Simulation summary

## ZrNi2Al5 (space group I4/mmm, tetragonal)
GGA-PBEsol results
remark: not checked against measurements
specific Sharvin conductance, (001) plane: 0.302 ×10¹⁵ S/m²
specific Sharvin conductance, (100) plane: 0.511 ×10¹⁵ S/m²
specific Sharvin conductance, (110) plane: 0.520 ×10¹⁵ S/m²
specific Sharvin conductance, (101) plane: 0.498 ×10¹⁵ S/m²
specific Sharvin conductance, (111) plane: 0.513 ×10¹⁵ S/m²
average Sharvin conductance per unit area over all plane orientations: 0.448 ×10¹⁵ S/m²

## gaseous Ir(Me-amd)(CO)⁻, rearranged, anion of: carbonyl(N,N'-dimethylacetamidinato)iridium
ωB97M-V//ωB97X-D3(BJ) results
ground-state multiplicity: 2

## amorphous indium gallium zinc oxide with an atomic ratio of In:Ga:Zn = 3:1:2, O atom (bonded to 2 In, 1 Ga and 1 Zn; to 1 In, 1 Ga and 2 Zn without the defect; 2.26 Å from the defect) at an O vacancy holding two H (charge 0; as two H on metals; the missing O was bonded to 1 In, 1 Ga and 2 Zn; nearest metals Zn at 1.9 Å, Ga at 1.9 Å, Zn at 2.2 Å, In at 2.8 Å and Ga at 3.4 Å)
HSE06 on r2SCAN geometries results
remark: such values missed their lab check; a learned potential made the glass
¹⁷O QCC (C_Q): 4.19 MHz

## aqueous reaction HF + H15FSi10 (SMILES F[SiH]1[SiH]2[SiH2][SiH]3[SiH2][SiH]([SiH2]2)[SiH2][SiH]1[SiH2]3) → H16F2Si10 (SMILES F[SiH](F)[SiH]1[SiH2][SiH]2[SiH2][SiH2][SiH2][SiH]([SiH2]2)[SiH2]1), 1 M in pure H2O, no dissociation, no explicit solvent waters
r2SCAN-D4/SMD//B3LYP-D4 results
remark: checked against only a few measurements; the continuum hydrates HF too weakly
G(products) − G(reactants) at 25 °C: -86.3 kJ/mol

## acetone adsorbed on Ru(0001), with a full layer of H in fcc hollows, molecular adsorption, coverage 0.99 nm⁻²
r2SCAN+rVV10 results
remark: at best metastable, as a reacted form is lower in r2SCAN+rVV10
sum of the net atomic Bader charges over the adsorbate: -0.02 e
adsorbate-induced work function change: -0.43 eV

## the reaction Rh(C2H4)2(acac)* → Rh(CH3C(O)CHC(CH2)O)(C2H4)2* + H* on Rh(211), acac: acetylacetonate
harmonic transition-state theory on rev-vdW-DF2 results
remark: this method missed its lab check on barriers
log₁₀ of the forward rate constant kf (s⁻¹) at 200 °C: 9.8
log₁₀ of the forward rate constant kf (s⁻¹) at 300 °C: 10.3
log₁₀ of the forward rate constant kf (s⁻¹) at 400 °C: 10.6
log10 of the reverse rate coefficient in s⁻¹ per surface site at 300 °C, for unit coverages of the reacting species: -3.4
log10 of the probability of reaction per surface impingement from the gas at 300 °C: 0.0

## aqueous conversion of [Ca(HO2)(H2O)6]⁺ (distorted dodecahedral, singlet, ligand bound by 1 O and 1 OH, protonated at coordinated O) to [Ca(HO2)(H2O)7]⁺ (square antiprismatic, singlet, ligand bound by 1 OH, protonated at coordinated O), balanced by liquid water; ligand, in any protonation state: peroxide
ωB97M-V/SMD//B3LYP-D4 with no outer waters results
remark: not checked against measurements
standard Gibbs free energy change at 25 °C: 10.3 kJ/mol

## single-layer NbOCl2 with the NbOI2-type structure, at +2% strain along the metal-oxygen chain axis with the other axis held, relaxed from a polar start
GGA-PBEsol results
remark: not checked against measurements
VBM relative to the vacuum level above: -5.892 eV
E_CBM w.r.t. the vacuum above the top surface: -4.953 eV